Q: What does PBEsol on r2SCAN+rVV10 geometries give for perovskite SrTiO3:Y,F (1 Y_Ti + 1 F_O per 8 f.u.) (lowest arrangement found, stress-free, space group P1, pseudocubic axes a ≤ b ≤ c) (remark: not checked against measurements)?
A: The mean Born effective charge Z*aa of Y is 4.98 e, the mean Born charge of yttrium in the b direction is 5.00 e, the Born effective charge along c averaged over all Y ions is 3.91 e, the mean Born effective charge Z*aa of O is -2.96 e, the mean Born charge of oxygen in the b direction is -2.92 e and the Born effective charge along c averaged over all O ions is -2.73 e.

Task: estimate the PBEsol on r2SCAN+rVV10 geometries result for rutile TiO2 with 1 Y for Ti and 1 Sb for Ti in 8 formula units (lowest arrangement found, stress-free, space group C2/m, the ideal rutile cell's axes a ≤ b) (remark: not checked against measurements).
Answer: mean Born effective charge Z*aa of Y 4.19 e, mean Born charge of yttrium in the b direction 4.19 e, Born effective charge along c averaged over all Y ions 5.19 e, mean Born effective charge Z*aa of O -2.70 e, mean Born charge of oxygen in the b direction -2.70 e and Born effective charge along c averaged over all O ions -3.08 e